Sc3Mg2Hf2 (space group Cmmm) by r²SCAN => ε1 at 633 nm -2.5, imaginary relative permittivity (2nk) at 633 nm 22